[PBEsol] VCuMgO₄ (space group Cmcm): V/N = 11 Å3/atom